Calculated properties

[r2SCAN] Ti₅Ru₃ (P4/mmm): unit-cell parameter a = 3.071 angstrom, c-axis lattice parameter = 12.67 angstrom, volumetric mass density = 7.536 g/cm3, mean NN distance = 2.643 angstrom
[WC] La₂InS₄Cl (C2/m): orientationally averaged effective hole mass (harmonic average) = 0.476 m0
[HSE06] YPdCu₄ (R3m), in the YPdAu₄ lattice: minimum optical phonon frequency ω_min at the Γ point (imaginary modes negative) = -27.05 cm^-1
[PBEsol on HSE06 bands + spin-orbit coupling] AlTe (R3m), at 3 GPa: orientation-averaged electron mobility at room temperature = 268.8 cm2/V·s, ab-plane electron mobility μ_e at room temperature = 259.6 cm2/V·s, μ_e,∥c (300 K) = 287.1 cm2/V·s, isotropically averaged hole mobility (T = 300 K) = 407.7 cm2/V·s, 300 K ab-plane hole mobility μ_h = 207.1 cm2/V·s, hole mobility along the c axis at room temperature = 809.0 cm2/V·s
[r2SCAN] ZrTiCo₆Al₄ (I4/mmm): average DOS within approximately ±0.4 eV of the Fermi level = 0.447 states/eV per atom, electron spin polarization in an energy window around E_F = 43.45 %, highest Gamma-point phonon wavenumber of the calculated cell = 375.3 cm^-1, largest atomic spin magnetic moment = 0.862 Bohr magnetons, mixing energy relative to TiCo₃Al₂ and ZrCo₃Al₂ in the P4/mmm structure = 4.976 meV atom⁻¹
[HISS] Ba4Sc4AsP3 (I4mm): average DOS within approximately ±0.4 eV of the Fermi level = 0.468 states/eV per atom, mixing energy relative to BaScAs and BaScP in the P4/nmm structure = 1.622 meV atom⁻¹
[vdW-DF2] In₄AlSb₅ (I4̄m2), +2.25% [110]/[001] shear strain: elastic strain energy = 1.270 meV atom⁻¹, shear stress = 0.475 GPa
[HSE06] InAgCu₂Sn₈ (I4/mmm): computed energy gap = 0.0 eV
[r2SCAN] CaLaIrIn (Amm2): E_form = -0.6 eV/atom
[evGW@r2SCAN] InGaSTe₂ (Cc), (001) in-plane biaxial strain of -1.5%, no out-of-plane cell relaxation: computed energy gap = 2.5 eV
[r2SCAN] BaCuAs₂ (R3̄m) (remark: doubtful): average Fermi velocity = 5.007 10⁵ m/s
[MACE-MPA-0 (machine-learned potential)] LiPr₂O₃H (Immm): volume = 12 Å³/atom
[r2SCAN] BaPtZn (P6₃/mmc), -1% [112̄0] uniaxial strain: minimum optical phonon frequency ω_min at the Γ point (imaginary modes negative) = 47.54 cm^-1
[HSE06] Sn₂Ge₂S₃Se (Cm), +2% biaxial strain parallel to (001): computed energy gap = 0.2 eV
[r2SCAN] OsPd₅ (Cmmm): volumetric mass density = 13.61 g/cm3, mean NN distance = 2.705 angstrom, unit-cell parameter a = 3.898 angstrom, unit-cell edge length b = 11.68 angstrom, c-axis lattice parameter = 3.873 angstrom, average nearest-neighbor distance at the 12-coordinate Pd site = 2.755 angstrom
[HSE06] silica (SiO₂) (P2₁/c): computed energy gap = 7.5 eV [experiment: SiO2 (phase not stated): band gap = 9.0 eV (300 K)]